With B3LYP-D4/C-PCM, we obtain for the first transition state in the aqueous oxidation of the Si-H bond of Si-H on the dimer of a nine-atom cage cut from Si(100) and capped with H (a cluster model of silicon) by HO2⁻ (3 further explicit waters, etchant at 1 mol/L, multistep oxidation; at this point: Si-O forms) a Si-H distance (bond to the leaving group) of 1.485 Å, a magnitude of the imaginary frequency of 86 cm-1, a Si-O distance (forming bond) of 2.327 Å and an angle between the forming bond and the bond to the leaving group of 79 degrees.
Calculations on the transition state in the aqueous oxidation of the Si-H bond of SiH2(SiH3)-H (a cluster model of silicon) by H2O2 (3 further explicit waters, etchant at 1 mol/L, one-step oxidation; at this point: Si-O forms, H-O forms, Si-H breaks and O-O breaks) with B3LYP-D4/C-PCM yield a Si-H distance (bond to the leaving group) of 1.560 Å, a magnitude of the imaginary frequency of 665 cm-1, a Si-O distance (forming bond) of 1.864 Å and an angle between the forming bond and the bond to the leaving group of 61 degrees.